Q: What does r²SCAN ΔSCF on r²SCAN+rVV10 geometries give for a surface W atom (bonded to 10 W, and to Nb and Cl of the adsorbate; level with the adsorbate-free surface's top heavy atom; one of 4 alike) beside reacted NbCl5 (split into Cl2Nb (on W) and 3 × Cl (on W)) on bare W(110) slab (coverage 0.88 × 10¹⁴ cm⁻²) (remark: its lab check passed, but had no case like this; other products may be lower)?
A: The BE(W 4f7/2) relative to the Fermi edge with single-line experimental calibration is 31.19 eV, the W 4f7/2 BE shift from the substrate signal is -0.20 eV, the initial-state component of the W 4f7/2 binding energy shift with respect to the substrate line is -0.12 eV and the final-state (screening) contribution to the W 4f7/2 binding energy shift from the substrate line is -0.08 eV.